{"formula": "monoclinic C₇H₈N₄Te", "sg": "No. 4", "xc": "BEEF-vdW", "remark": "doubtful", "mean electron effective mass [m_e]": 5.90}
{"formula": "triclinic C₁₁H₁₂FIN₄O₃", "sg": "No. 1", "case": "under an applied pressure of 1 GPa", "xc": "r2SCAN+D3(BJ)", "mean electron effective mass [m_e]": 1.71}
{"formula": "orthorhombic Mg₂AgAlS₄", "sg": "No. 39", "xc": "SOGGA11", "mean electron effective mass [m_e]": 0.25}
{"formula": "monoclinic C₃H₃BrN₂Se₃", "sg": "No. 11", "xc": "r2SCAN+D3(BJ)", "remark": "doubtful", "mean electron effective mass [m_e]": 2.32}
{"formula": "trigonal SnPbMg₂Se₂Te₂", "sg": "No. 156", "case": "under biaxial strain of -3% in the (0001) plane, other dimensions fixed", "xc": "DFT-LDA", "remark": "doubtful", "mean electron effective mass [m_e]": 0.40}
{"formula": "C12H12N2Te2", "sg": "P-1", "case": "at 2 GPa", "xc": "r2SCAN+D3(BJ)", "mean electron effective mass [m_e]": 0.88}
{"formula": "rhombohedral InGa₆N₇", "sg": "No. 146", "xc": "HSE", "mean electron effective mass [m_e]": 0.17}
{"formula": "monoclinic ordered CBr₀.₅I₀.₅", "sg": "No. 15", "xc": "rev-vdW-DF2", "mean electron effective mass [m_e]": 0.49}
{"formula": "In2SeS", "case": "sheet", "xc": "GLLB-SC", "mean electron effective mass [m_e]": 0.24}
{"formula": "CO2", "sg": "Pa-3", "case": "at 0.5 GPa", "xc": "MS2", "mean electron effective mass [m_e]": 0.70}
{"formula": "cubic NaNbO₃", "case": "under an applied pressure of 8 GPa", "xc": "GGA-PBEsol", "remark": "doubtful", "mean electron effective mass [m_e]": 0.38}
{"formula": "tetragonal Cs₂USe₄", "sg": "No. 139", "xc": "r²SCAN", "mean electron effective mass [m_e]": 0.74}